Computed values

Crystal; Space group; Case; Functional; Remark; Result
Nd2O3; Ia-3; neutral O vacancy; r2SCAN; 4f moments left out; change of the net moment by a vacancy 0.00 μB
AgAu2Sc2InO6; C2/m; (30-1) surface; r2SCAN; -; surface energy 0.81 J/m2
YRh3; P63/mmc; (11-23) surface; r2SCAN; -; surface energy 2.09 J/m2
NiCu2In5Sn intermetallic; P3m1; (0001) slab, slab: large; r2SCAN; -; "adsorption energy of COOH by r2SCAN -0.57 eV; adsorption energy of HCOO by r2SCAN -1.45 eV; adsorption energy of COOH less that of HCOO by r2SCAN 0.88 eV"
CrMoO4 (chromium molybdenum oxide); C2/m; -; r2SCAN+U; -; formation energy -2.11 eV/atom
Sc2Ni12P7 (scandium nickel phosphide); P-6; (10-10) slab; RPBE; -; "adsorption energy of C by RPBE 2.78 eV; adsorption energy of O by RPBE -1.22 eV; adsorption energy of C less that of O by RPBE 4.00 eV"
Ca10V6O25 (calcium vanadium oxide); P-6; -; HSE06; -; computed band gap 3.78 eV
NbPt3 intermetallic; I4/mmm; -; r2SCAN+rVV10; -; bulk modulus 285 GPa
Al1 Be1 Ga1 Ge1 N4; I-4; -; HSEsol; -; volume 9.8 Å³/atom
Hf2Ga2N (hafnium gallium nitride); P63/mmc; (20-21) slab; r2SCAN; -; surface energy 1.41 J/m2
Sc3HfC3; I4132; -; LDA; the magnetic order is undecided; "largest atomic moment 0.03 μB; magnetisation 0.05 T; size of the spin polarisation at Fermi level 30 %"
scandium(III) sulfide; Cm; -; r2SCAN+rVV10; -; net magnetic moment 0.00 μB/atom
Ba5Sn4O13; I4/mmm; -; r2SCAN; -; bulk modulus 138 GPa
LiZn3InS5 (lithium zinc indium sulfide); P1; (-312) slab; r2SCAN+rVV10; -; surface energy 0.71 J/m2
BiCuSe2; Pnma; -; r2SCAN; -; net magnetic moment 0.00 μB/atom
Ni2Cu7Be8Pb intermetallic; P4/nmm; -; r2SCAN; -; bulk modulus 101 GPa